Calculated properties

DFT-HSE06 run on Ti2IrRh9 (#123), V_Ti^0 defect, 48-atom cell finished: near-Fermi-level density of states (DOS, window half-width ≈ 0.4 eV) = 0.616 states/eV per atom
SCAN+rVV10 run on CdI2-type hafnium ditelluride, Sb_Te defect, 1 in 18 finished: near-Fermi-level density of states (DOS, window half-width ≈ 0.4 eV) = 0.233 states/eV per atom
DFT-PBEsol run on Pt4Pd7Ni (P-3m1), Co substituting for Pd (site 3 of 4), 14.3% Co finished: near-Fermi-level density of states (DOS, window half-width ≈ 0.4 eV) = 1.534 states/eV per atom, electron spin polarization in an energy window around E_F = -14.38 %, total magnetic moment per cell = 3.161 Bohr magnetons, maximum local spin moment = 1.940 Bohr magnetons
HSE06+D3(BJ) run on Ta3TeSe5 (Cm) finished: near-Fermi-level density of states (DOS, window half-width ≈ 0.4 eV) = 0.260 states/eV per atom, energy of mixing ΔE_mix (reference states: TaTe2 and TaSe2, both in space group C2/m) = -0.808 meV/atom
DFT-PBEsol run on Ni5Zn4In (P4/mmm), neutral Ni vacancy (site 3 of 3), 40-atom cell finished: near-Fermi-level density of states (DOS, window half-width ≈ 0.4 eV) = 0.485 states/eV per atom
rev-vdW-DF2 run on SrPdIn (Pnma), Pt substituting for Pd, 1 in 8 finished: near-Fermi-level density of states (DOS, window half-width ≈ 0.4 eV) = 0.529 states/eV per atom
DFT-PBEsol run on ordered RuGe0.5Sn0.5 (#123), V_Sn^0 defect, 32-atom cell finished: near-Fermi-level density of states (DOS, window half-width ≈ 0.4 eV) = 0.407 states/eV per atom
r²SCAN+rVV10 run on Hf2Ga2Al (#43) finished: near-Fermi-level density of states (DOS, window half-width ≈ 0.4 eV) = 0.449 states/eV per atom
DFT-r2SCAN run on ordered V2Ge0.5Si0.5N (#187), Al_Ge defect, 1 in 4 finished: near-Fermi-level density of states (DOS, window half-width ≈ 0.4 eV) = 0.746 states/eV per atom
optB88-vdW run on antiperovskite Ni3InN, Al_In defect, 1 in 8 finished: near-Fermi-level density of states (DOS, window half-width ≈ 0.4 eV) = 0.443 states/eV per atom
rVV10 run on 2H-niobium disulfide, Ge_Nb defect, 1 in 8 finished: near-Fermi-level density of states (DOS, window half-width ≈ 0.4 eV) = 0.662 states/eV per atom
vdW-DF-cx run on Y2IrNi (P4/mmm), neutral Ir-on-Y antisite, 32-atom cell finished: near-Fermi-level density of states (DOS, window half-width ≈ 0.4 eV) = 0.680 states/eV per atom
DFT (LDA) run on Nb2Mn3Ge (#166), Ta_Nb defect, 25% Ta finished: near-Fermi-level density of states (DOS, window half-width ≈ 0.4 eV) = 1.127 states/eV per atom, electron spin polarization in an energy window around E_F = 38.19 %, total magnetic moment per cell = 5.074 Bohr magnetons, maximum local spin moment = 0.908 Bohr magnetons
DFT-r2SCAN run on ZnGa3Al12 (P4/mmm), neutral Al-on-Ga antisite (site 1 of 2), 32-atom cell finished: near-Fermi-level density of states (DOS, window half-width ≈ 0.4 eV) = 0.381 states/eV per atom
BEEF-vdW run on Zr2Co2Al (C2/m) finished: near-Fermi-level density of states (DOS, window half-width ≈ 0.4 eV) = 0.932 states/eV per atom
DFT-r2SCAN run on Ba4Cu3O6Se (Im-3m), neutral Cu vacancy, 28-atom cell (remark: doubtful: the average over energy may be far from the value at the Fermi level itself, and can even change the other way) finished: near-Fermi-level density of states (DOS, window half-width ≈ 0.4 eV) = 0.280 states/eV per atom